DFT results

r2SCAN+D3(BJ)-ATM predicts that In substituting for Pd (site 3 of 3) in La2Pd4GaAs3 (C222) (1 in 12) has a substitution energy of 1.53 eV.
r2SCAN+rVV10 predicts that a Bi-for-Te substitution (Bi_Te) (site 3 of 4) in TaMo3S4Te4 (Pm) (substituted fraction x = 1/8) has a substitution energy of 1.14 eV.
BEEF-vdW predicts that an Au-for-Pd substitution (Au_Pd) (next to 6 Ag, 2 In and 3 Ni) in PdNiAgIn2 (P3m1) (substituted fraction x = 1/6) (remark: doubtful: it includes the strain energy of another functional's geometry) has a substitution energy of 0.24 eV.
HSE06 gives a Se-for-Te substitution (Se_Te) (next to 2 Be and 2 Zn) in BeZn3Te4 (P-4m2) (substituted fraction x = 1/16) (remark: doubtful: it includes the strain energy of another functional's geometry) a substitution energy of -0.41 eV.
BEEF-vdW predicts that Cd substituting for Zn in Rh4ZnGe2 (P4/mmm) (1 in 4) (remark: doubtful: it includes the strain energy of another functional's geometry) has a substitution energy of 1.51 eV.
r2SCAN+rVV10 predicts that a Mg-for-Ge substitution (Mg_Ge) in germanium disulfide (P42/nmc) (substituted fraction x = 1/8) (remark: doubtful: it includes the strain energy of another functional's geometry) has a substitution energy of 0.07 eV.
PBEsol gives Ag substituting for Au (5-fold site) in La2IrAu3Ga4 (C222) (1 in 9) a substitution energy of 0.89 eV.
r2SCAN+D3(BJ) gives a Sb-for-Se substitution (Sb_Se) (site 2 of 7) in GeGa4Se7 (Pc) (substituted fraction x = 1/28) (remark: doubtful: it includes the strain energy of another functional's geometry) a substitution energy of 2.08 eV.